hexagonal CaPtP (11-20) surface (P6_3/mmc), 8.0 Å thick by r²SCAN => average nearest-neighbour interatomic distance 2.514 Å, film thickness t from the outermost nuclear positions 6.364 Å, closest atom–atom distance 2.252 Å